Q: What does DFT-r2SCAN give for Ti6Ir5Ga [C2/m]?
A: The stiffness matrix element C46 is 22.0 GPa.

Task: estimate the DFT-HSE06 result for MnPdAs6 [C2/m].
Answer: calculated E_g 0.0 eV

Task: estimate the DFT-r2SCAN result for IrTi4Zr [C2/m].
Answer: log-log slope of magnetic moment versus volume 3.18 and bulk modulus B 134 GPa

Q: What does DFT-r2SCAN give for CuGe2SiAs4 [Fmm2]?
A: The number of electrons in occupied 4s states per As atom is 1.6, the centroid of the occupied As 4s PDOS (E_F = 0) is -12.18 eV, the number of electrons in occupied 4p states per As atom is 3.6 and the centroid of the occupied As 4p PDOS (E_F = 0) is -4.55 eV.

Task: estimate the DFT-r2SCAN result for Sn2CuPt9 [P4/mmm].
Answer: CIE L* 84, CIELAB a* 0.00, b* (CIELAB color) 6 and C*_ab 6

Task: estimate the r²SCAN + spin-orbit coupling result for NaGaNbP3O12 [R3c].
Answer: spin splitting ΔE_VB 0.00 meV and spin-orbit-induced spin splitting in the conduction band 0.00 meV

Q: What does DFT-HSE06 give for K3CaAs2O8 [C2/m]?
A: The calculated minimum direct energy gap is 2.81 eV.

Q: What does DFT-r2SCAN give for SnZn2Ti [P4/mmm]?
A: The imaginary part of the dielectric constant due to interband transitions at 3 eV is 16 and the imaginary part of the dielectric constant due to interband transitions at 5 eV is 15.

Q: What does DFT-r2SCAN give for NiCoMg [Amm2]?
A: The Co 3d projected DOS at the Fermi level (states/eV per Co atom) is 0.75 and the Ni 3d projected DOS at the Fermi level (states/eV per Ni atom) is 0.63.

Q: What does r²SCAN+rVV10 give for BiBa6P3 [P2_1/m]?
A: The EFG tensor eigenvalue V_zz for Bi is -9.92 ×10²¹ V/m², the EFG asymmetry (Bi) is 0.08, the Bi quadrupolar coupling constant C_Q (absolute value) is 101 MHz and the max. NQR freq. (Bi) is 16.9 MHz.

Q: What does DFT-HSE06 give for Pa2MnCoO8 [I-4]?
A: The maximum absolute local magnetic moment on Mn (atomic-sphere integration) is 3.25 μ_B, the maximum absolute local magnetic moment on Co (atomic-sphere integration) is 2.99 μ_B and the maximum absolute local magnetic moment on O (atomic-sphere integration) is 0.14 μ_B.

Q: What does r²SCAN+rVV10 give for C6H7NO2 [P-1]?
A: The electron effective mass is 3.10 m₀.

Task: estimate the DFT-r2SCAN result for In2ZnCa [Cmcm].
Answer: EFG tensor eigenvalue V_zz for Ca 0.32 ×10²¹ V/m², EFG asymmetry (Ca) 0.10, Ca quadrupolar coupling constant C_Q (absolute value) 0.319 MHz, max. NQR freq. (Ca) 0.068 MHz, EFG tensor eigenvalue V_zz for Zn 1.33 ×10²¹ V/m² and EFG asymmetry (Zn) 0.40

Task: estimate the r²SCAN+rVV10 result for C28H26CuN4O6 [P-1].
Answer: magnetization 0.019 T

Q: What does DFT-r2SCAN give for BaWO4 [P21/c]?
A: The bulk modulus divided by modulus of rigidity is 2.02, the longitudinal elastic wave velocity (v_l) is 3.91 km s⁻¹, the shear wave velocity is 2.13 km s⁻¹, the average acoustic velocity is 2.38 km s⁻¹, the Debye temperature is 288 K and the minimum lattice thermal conductivity is 0.75 W/mK.

Task: estimate the r²SCAN+rVV10 result for NiZrSnS3 [Cmcm].
Answer: N(E_F) with SOC 0.06 per eV per atom